Calculated properties

When ordered Sr$_{3}$Sn$_{0.5}$Ge$_{0.5}$O (space group Imm2) is calculated with OFR2, the energy of mixing ΔE$_{mix}$ (reference states: Sr$_{3}$GeO and Sr$_{3}$SnO, both in space group Imma) is 7.173 meV per atom.